Calculations on the gas-phase dissociative ionization e⁻ + Mn(OH)(acac) → Mn(OH)⁺ + acac + 2 e⁻ (acac: acetylacetonato) with r2SCAN-D4//ωB97X-D3(BJ) (remark: not checked against measurements) yield a 0 K thermochemical limit for the reaction of 11.88 eV.
Calculations on the gas-phase dissociative electron attachment e⁻ + SiF3(NEt2) → SiF3⁻ + NEt2 with CCSD(T)//ωB97X-D3(BJ) (remark: not checked against measurements) yield a 0 K thermochemical limit for the reaction of 2.20 eV.
With ωB97M-V//ωB97X-D3(BJ), we obtain for the gas-phase dissociative ionization e⁻ + Mo(CO)5(SMe2) → Mo(CO)4(SMe2) + CO⁺ + 2 e⁻ (remark: not checked against measurements) a 0 K thermochemical limit for the reaction of 15.68 eV.
With PBE0-D3(BJ)//ωB97X-D3(BJ), we obtain for the gas-phase dissociative electron attachment e⁻ + Mo(vtms)(CO)5 → Mo(vtms)(CO)4⁻ + CO (vtms: vinyltrimethylsilane) (remark: not checked against measurements) a 0 K thermochemical limit for the reaction of -0.30 eV.
With ωB97M-V//ωB97X-D3(BJ), we obtain for the gas-phase ion-pair formation e⁻ + Hf(NMe2)2(OH)2 → Hf(NMe2)(OH)2⁻ + NMe2⁺ (rearranged) + e⁻ (remark: not checked against measurements) a 0 K thermochemical limit for the reaction of 9.40 eV.
With B2GP-PLYP-D3(BJ)//ωB97X-D3(BJ), we obtain for the gas-phase dissociative electron attachment e⁻ + BMe2(Me-amd) → BMe(Me-amd)⁻ + CH3 (Me-amd: N,N'-dimethylacetamidinato) (remark: not checked against measurements) a 0 K thermochemical limit for the reaction of 3.28 eV.
Calculations on the gas-phase dissociative ionization e⁻ + MgCp(SiH3) → Mg(SiH3) + Cp⁺ + 2 e⁻ with PBE0-D3(BJ)//ωB97X-D3(BJ) (remark: not checked against measurements) yield a 0 K thermochemical limit for the reaction of 11.76 eV.
Calculations on the gas-phase ion-pair formation e⁻ + NiH(iPr-amd) → Ni(iPr-amd)⁺ + H⁻ + e⁻ (iPr-amd: N,N'-diisopropylacetamidinato) with r2SCAN-D4//ωB97X-D3(BJ) (remark: not checked against measurements) yield a 0 K thermochemical limit for the reaction of 8.08 eV.
Calculations on the gas-phase dissociative electron attachment e⁻ + Cu(OH)(iPr-amd) → Cu(iPr-amd)⁻ (rearranged) + OH (iPr-amd: N,N'-diisopropylacetamidinato) with B2GP-PLYP-D3(BJ)//ωB97X-D3(BJ) (remark: not checked against measurements; the double hybrid and the other functionals disagree) yield a 0 K thermochemical limit for the reaction of 1.77 eV.
With ωB97M-V//ωB97X-D3(BJ), we obtain for the gas-phase dissociative electron attachment e⁻ + PtMe2(PMe3) → PtMe(PMe3)⁻ + CH3 (remark: not checked against measurements) a 0 K thermochemical limit for the reaction of 0.81 eV.
With PBE0-D3(BJ)//ωB97X-D3(BJ), we obtain for the gas-phase dissociative electron attachment e⁻ + Y(OH)(OiPr)2 → Y(OiPr)2 + OH⁻ (remark: not checked against measurements) a 0 K thermochemical limit for the reaction of 3.46 eV.
Calculations on the gas-phase ion-pair formation e⁻ + AlMe2(NMe2) → AlMe2⁻ + NMe2⁺ (rearranged) + e⁻ with PBE0-D3(BJ)//ωB97X-D3(BJ) (remark: not checked against measurements) yield a 0 K thermochemical limit for the reaction of 8.96 eV.
With B2GP-PLYP-D3(BJ)//ωB97X-D3(BJ), we obtain for the gas-phase dissociative electron attachment e⁻ + RuH(hfac)(CO)2 → RuH(CO)2⁻ + hfac (hfac: hexafluoroacetylacetonato) (remark: not checked against measurements) a 0 K thermochemical limit for the reaction of 2.95 eV.
Calculations on the gas-phase dissociative electron attachment e⁻ + Si(GeH3)(NMe2)3 → Si(NMe2)3⁻ + GeH3 with B2GP-PLYP-D3(BJ)//ωB97X-D3(BJ) (remark: not checked against measurements) yield a 0 K thermochemical limit for the reaction of 2.34 eV.
Calculations on the gas-phase dissociative ionization e⁻ + SiH3(SMe) → SiH3 + SMe⁺ (rearranged) + 2 e⁻ with r2SCAN-D4//ωB97X-D3(BJ) (remark: not checked against measurements) yield a 0 K thermochemical limit for the reaction of 11.37 eV.
With CCSD(T)//ωB97X-D3(BJ), we obtain for the gas-phase ion-pair formation e⁻ + MgCp(iPr) → Mg(iPr)⁺ + Cp⁻ + e⁻ (remark: not checked against measurements) a 0 K thermochemical limit for the reaction of 8.13 eV.